Computed values

## HfO2 in Pca21, vacancy of Hf, charge -3, spin 1/2, about C1 symmetry, nucleus: Hf with 7 O at 2.00 to 2.31 Å, 4.15 Å from the atom with the most spin
HSE06 results
remark: this charge is never the stable one; the electron may be partly the host's own; the isotropic part lacks core polarization
principal component of A(¹⁷⁷Hf) with the smallest absolute value: 14.0 MHz
¹⁷⁷Hf principal hyperfine coupling constant (middle by magnitude): 14.2 MHz
largest-magnitude principal value of the ¹⁷⁷Hf hyperfine tensor: 23.2 MHz